Computed values

Task: estimate the PBE result for SnSi4C5 in I-4m2 (+3.6% shear strain between [100] and [001]).
Answer: mean distance to the nearest neighbour 1.920 Å, shortest distance from Sn to its first shell of neighbours 2.118 Å and longest distance from Sn to its first shell of neighbours 2.155 Å

Q: What does PBEsol give for a free-standing 2D crystal of GeSb2SeTe3 (uniaxial strain of +1% parallel to the shortest primitive vector, no Poisson relaxation)?
A: The mean distance to the nearest neighbour is 2.913 Å, the height between the outermost atoms is 10.58 Å, the shortest distance from Te to its first shell of neighbours is 2.781 Å and the longest distance from Te to its first shell of neighbours is 3.179 Å.

Task: estimate the PBEsol result for monoclinic GaAlO3 in C2/m (-3% biaxial strain in (001), no Poisson relaxation).
Answer: mean distance to the nearest neighbour 1.785 Å, shortest distance from Al to its first shell of neighbours 1.745 Å and longest distance from Al to its first shell of neighbours 1.772 Å

Task: estimate the r2SCAN result for WMoO6 in Imma (+5.4% shear strain between [010] and [001]).
Answer: mean distance to the nearest neighbour 1.811 Å, shortest distance from Mo to its first shell of neighbours 1.718 Å and longest distance from Mo to its first shell of neighbours 1.898 Å

Task: estimate the PBEsol result for Zn5HgSe5Te in P3m1 (at the lattice parameters of Cd5HgSe5Te).
Answer: mean distance to the nearest neighbour 2.619 Å and mean distance from the Zn site to its 4 nearest neighbours 2.655 Å

Task: estimate the LDA result for a sheet of Ga2SeS.
Answer: mean distance to the nearest neighbour 2.372 Å, height between the outermost atoms 4.654 Å, lattice constant a 3.619 Å and mean distance from the Ga site to its 4 nearest neighbours 2.382 Å

Task: estimate the PBEsol result for InSbNi2O6 in R3 (+2% biaxial strain in (0001), no Poisson relaxation).
Answer: mean distance to the nearest neighbour 2.049 Å, shortest distance from O to its first shell of neighbours 2.023 Å and longest distance from O to its first shell of neighbours 2.292 Å

Q: What does PBEsol give for WCr2B3 in Amm2 (+2% biaxial strain in the (001) plane, other dimensions held)?
A: The mean distance to the nearest neighbour is 2.018 Å, the shortest distance from B to its first shell of neighbours is 1.771 Å and the longest distance from B to its first shell of neighbours is 1.857 Å.

Task: estimate the PBEsol result for a free-standing 2D crystal of cadmium dichloride (CdCl2) (uniaxially strained in-plane by +3%, normal to a shortest lattice vector, remaining dimensions unchanged).
Answer: mean distance to the nearest neighbour 2.622 Å, height between the outermost atoms 2.807 Å, shortest distance from Cl to its first shell of neighbours 2.622 Å and longest distance from Cl to its first shell of neighbours 2.661 Å

Task: estimate the PBE result for Ga2AlP3 in Imm2 (at the lattice parameters of Ga2AlAs3).
Answer: mean distance to the nearest neighbour 2.482 Å and mean distance from the P site to its 4 nearest neighbours 2.488 Å

Task: estimate the PBE result for SiGe7 in P-43m (-1.5% biaxial strain in (001), no Poisson relaxation).
Answer: mean distance to the nearest neighbour 2.435 Å, shortest distance from Ge to its first shell of neighbours 2.419 Å and longest distance from Ge to its first shell of neighbours 2.462 Å

Task: estimate the LDA result for SiGe5N8 in Pm (+1.5% biaxial strain in (001), no Poisson relaxation).
Answer: mean distance to the nearest neighbour 1.818 Å, shortest distance from N to its first shell of neighbours 1.742 Å and longest distance from N to its first shell of neighbours 1.883 Å

Task: estimate the PBE+D3(BJ) result for Bi7AsSe4 in P3m1 (+4.5% shear strain between [1-100] and [0001]).
Answer: mean distance to the nearest neighbour 2.959 Å, shortest distance from Se to its first shell of neighbours 2.911 Å and longest distance from Se to its first shell of neighbours 3.395 Å

Task: estimate the PBE+D3(BJ) result for WMoS4 in P-6m2 (at the lattice parameters of WVS4).
Answer: mean distance to the nearest neighbour 2.399 Å and mean distance from the Mo site to its 6 nearest neighbours 2.395 Å

Task: estimate the PBE result for natrite (disodium carbonate) (+3.6% biaxial strain in (100), no Poisson relaxation).
Answer: mean distance to the nearest neighbour 1.707 Å, shortest distance from Na to its first shell of neighbours 2.421 Å and longest distance from Na to its first shell of neighbours 2.818 Å

Q: What does PBEsol give for Y2CdSe4 in Fd-3m (at the lattice parameters of Y2ZnSe4)?
A: The mean distance to the nearest neighbour is 2.627 Å and the mean distance from the Cd site to its 4 nearest neighbours is 2.567 Å.